| crystal | symmetry | system | functional | remark | result |
|---|---|---|---|---|---|
| hydroxyl-terminated monoclinic HfO2 (-111) (terminal OH: 2.3 nm⁻², bridging OH: 2.3 nm⁻², H2O: 2.3 nm⁻²) | - | surface O atom (bonded to Hf, and to Si of the adsorbate; accepting an H bond from O; 0.3 Å below the adsorbate-free surface's top heavy atom) beside the adsorbed product of the step O-H* + SiH(NMe2)3 → O-SiH(NMe2)2* + HNMe2, coverage 0.76 per nm² | r2SCAN+rVV10 | the product may have lower forms | internuclear distance of the oxygen-hafnium bond 2.10 Å; O–Si bond length to the adsorbate 1.61 Å; H-to-acceptor distance in the hydrogen bond received from oxygen 1.68 Å |
| cubic Y2O3 | Ia-3 | Hf on Y's site next to interstitial O, charge -1, C1 symmetry | PBEsol at r2SCAN's lattice | - | O–Hf bond length at the defect 2.061 Å |